Calculated properties

Calculations on an orthorhombic intermetallic PdSn(100) slab [Pnma, orthorhombic] (9.1 Å thick film) with PET-MAD-S 1.6 (machine-learned potential) yield a surface energy of 1.25 J/m^2. Calculations on an orthorhombic intermetallic CoPt(001) slab [Pmma, orthorhombic] (4.6 Å thick film) with MACE-MPA-0 (machine-learned potential) yield a surface energy of 1.67 J/m^2. With DFT (LDA), we obtain for a monoclinic ordered Sb2Se1.5Te1.5(010) slab [C2/m, monoclinic] (4.1 Å thick film) (remark: doubtful: it includes the strain energy of another functional's geometry) a surface energy of 0.43 J/m^2. With r2SCAN+rVV10, we obtain for a Pt2Mo-type VNi2(001) slab [Immm, orthorhombic] (3.8 Å thick film) (remark: doubtful: it includes the strain energy of another functional's geometry) a surface energy of 3.29 J/m^2. Calculations on an orthorhombic LaInO3(100) slab [Pnma, orthorhombic] (8.9 Å thick film) with PET-OMAD-S (machine-learned potential) yield a surface energy of 0.87 J/m^2. Calculations on a layered perovskite Sr2VO4(001) slab (6.4 Å thick film) with DFT-PBE yield a surface energy of 0.61 J/m^2. Calculations on an orthorhombic intermetallic Ni2Cu3(001) slab [Immm, orthorhombic] (18.6 Å thick film) with revPBE (remark: doubtful: it includes the strain energy of another functional's geometry) yield a surface energy of 1.45 J/m^2. With DFT-PBE, we obtain for the (0001) facet of hexagonal Sr3CrN3 (strontium chromium nitride) [P63/m, hexagonal] (7.9 Å thick film) (remark: doubtful) a surface energy of 0.65 J/m^2. With MACE-MPA-0 (machine-learned potential), we obtain for a tetragonal intermetallic Ni3Zn2Ga(110) slab [P4/mmm, tetragonal] (7.9 Å thick film) a surface energy of 1.39 J/m^2. With rev-vdW-DF2, we obtain for the (010) facet of orthorhombic ZrTi2N3 (zirconium titanium nitride) [Immm, orthorhombic] (8.8 Å thick film) (remark: doubtful: it includes the strain energy of another functional's geometry) a surface energy of 1.70 J/m^2. With MACE-MPA-0 (machine-learned potential), we obtain for a tetragonal Ti2CN(110) slab [P4/mmm, tetragonal] (4.2 Å thick film) a surface energy of 2.09 J/m^2. With MACE-MPA-0 (machine-learned potential), we obtain for a D03 Fe3Ga(110) slab (4.0 Å thick film) a surface energy of 1.77 J/m^2.